Simulation summary

Al2AsBi (space group I-42d, tetragonal), (110)-oriented surface, 10.6 Å film
functional: HSE12+SOC
valence band maximum below the vacuum level: 5.01 eV

Al3B2As5 (space group Imm2), (100) surface, 7.4 Å film
functional: HSE06
valence band maximum below the vacuum level: 5.62 eV

Hf3N4 (space group R-3m), (11-20) surface, 8.5 Å film
functional: mTASK
valence band maximum below the vacuum level: 2.49 eV

VTeI (space group P21/m, monoclinic), 2D form, 2 layers
functional: HSE06+D3
valence band maximum below the vacuum level: 5.62 eV

SbSeO (space group C2, monoclinic), 2D form, 2 layers
functional: rVV10
valence band maximum below the vacuum level: 5.18 eV

Ga2SnI6 (gallium tin iodide) (space group R3, rhombohedral), 2D form, 2 layers
functional: MS0
valence band maximum below the vacuum level: 5.98 eV

In2AlAs3 (indium aluminum arsenide) (space group Imm2, orthorhombic), (010)-oriented surface, 18.9 Å film
functional: HSE06@PBE
valence band maximum below the vacuum level: 5.26 eV

MgZn4Se4Te (space group Imm2), (100) surface, 8.2 Å film
functional: LDA
valence band maximum below the vacuum level: 5.59 eV

CaO2 (calcium peroxide) (space group Pna21, orthorhombic), (010)-oriented surface, 7.2 Å film
functional: r2SCAN
valence band maximum below the vacuum level: 4.41 eV

Li2TlAsS4 (space group I-42m, tetragonal), (100)-oriented surface, 9.9 Å film
functional: PBEsol
valence band maximum below the vacuum level: 5.98 eV

RbBiF6 (space group R-3), (11-20) surface, 7.8 Å film
functional: r2SCAN+SOC
valence band maximum below the vacuum level: 10.26 eV

YWN3 (space group C2/c), (001) surface, 11.6 Å film
functional: PBEsol
valence band maximum below the vacuum level: 5.66 eV